Calculated properties

r2SCAN meta-GGA run on Y2CuAu3Si4 (space group #115) finished: density of electronic states at ε_F = 0.25 per eV per atom
r2SCAN meta-GGA run on LaCr2Al20 (space group Fd-3m) finished: density of electronic states at ε_F = 0.44 per eV per atom
r2SCAN meta-GGA run on Pt2CuAl (space group #123) finished: density of electronic states at ε_F = 0.18 per eV per atom
r2SCAN meta-GGA run on Sr2Ni4Ga3Sn (space group #115) finished: density of electronic states at ε_F = 0.56 per eV per atom
r2SCAN+rVV10 run on Sr2MnInSe5 (space group #36) finished: density of electronic states at ε_F = 0.25 per eV per atom
r2SCAN meta-GGA run on RbMnRuAs2 (space group #119) finished: density of electronic states at ε_F = 0.52 per eV per atom
r2SCAN meta-GGA run on BaSrSn2 (space group Pmc21) finished: density of electronic states at ε_F = 0.34 per eV per atom
r2SCAN meta-GGA run on YZr3Ru4 (space group #166) finished: density of electronic states at ε_F = 0.26 per eV per atom
r2SCAN+U run on Li2V18O39 (space group #12) finished: density of electronic states at ε_F = 0.096 per eV per atom
r2SCAN meta-GGA run on ordered RhSn0.25Si0.75 (space group #6) finished: density of electronic states at ε_F = 0.45 per eV per atom
r2SCAN meta-GGA run on LaAl12 (space group I4/mmm) finished: density of electronic states at ε_F = 0.41 per eV per atom
r2SCAN meta-GGA run on BaAl3 (space group Pmma) finished: density of electronic states at ε_F = 0.29 per eV per atom
r2SCAN meta-GGA run on Mg3CrPt12 (space group #123) finished: density of electronic states at ε_F = 0.89 per eV per atom
r2SCAN meta-GGA run on La3NiIr2Zn3 (space group #189) finished: density of electronic states at ε_F = 0.60 per eV per atom
r2SCAN meta-GGA run on Y2Al2Ge (space group #63) finished: density of electronic states at ε_F = 0.49 per eV per atom
r2SCAN meta-GGA run on Hf2TaRu5B2 (space group #127) finished: density of electronic states at ε_F = 0.30 per eV per atom